DFT results

[r²SCAN+rVV10] H6 N4 O4 Pt1 in C2/m: electrons per atom (filled shells, Pt 5d) = 8.5, band centre from the valence band top (filled shells, Pt 5d) = -1.39 eV, electrons per atom (filled shells, O 2p) = 4.5, band centre from the valence band top (filled shells, O 2p) = -3.39 eV, electrons per atom (filled shells, N 2p) = 3.4, band centre from the valence band top (filled shells, N 2p) = -6.41 eV
[DFT-r2SCAN] Sc4SiSe2 in Cmcm: electrons per atom (filled shells, Sc 3d) = 1.9, band centre from the Fermi level (filled shells, Sc 3d) = -2.24 eV, electrons per atom (filled shells, Si 3p) = 3.5, band centre from the Fermi level (filled shells, Si 3p) = -2.30 eV, electrons per atom (filled shells, Se 4p) = 4.7, band centre from the Fermi level (filled shells, Se 4p) = -5.11 eV